{"formula": "Ti4Pt4AlInSb2", "sg": "I-4", "xc": "r²SCAN", "hole eff. mass (directional harmonic avg.) [mₑ]": 0.851, "median optical transition energy [eV]": 2.685, "excess enthalpy over a mechanical mixture of I-42d Ti2Pt2InSb and I-42d Ti2Pt2AlSb [meV/atom]": -1.701}
{"formula": "ZrSn2S6", "sg": "P-31m", "xc": "rVV10", "theoretical E_g [eV]": 0.2}